Simulation summary

r2SCAN+rVV10 predicts that an N atom (in C6H18N3Ta; bonded to 2 C and Ta; N-C 1.45 Å, N-Ta 1.99 Å; one of 2 alike) of the adsorbed product of the step O-H* + O-Ta(NMe2)4* → (O)2Ta(NMe2)3* + HNMe2 (earlier: Ta(NMe2)5 binds at O-H and loses NMe2 as HNMe2) on non-crystalline InGaZnO4 carrying 6.9 OH per nm² of surface (adsorbate coverage of 0.86 per nm²) (remark: one small patch, and a learned potential made the glass; the surface is metastable, as it has a lower form; the product may have lower forms) has a vertical offset Δz from the highest non-H atom of the pre-adsorption surface of 2.0 Å.